DFT results

| Crystal | Space group | Functional | Formation energy [eV per atom] |
|---|---|---|---|
| rhombohedral YNiRh₂ | R3̄m, no. 166 | DFT (r2SCAN) | -0.56 |
| tetragonal Sc₈Al | I4/mmm, no. 139 | DFT (r2SCAN) | -0.05 |
| Pb2CuCl6 | P21/c | r2SCAN+U+rVV10 | -1.17 |
| tetragonal ZrNi₂Si₃ | I4/mmm, no. 139 | DFT (r2SCAN) | -0.71 |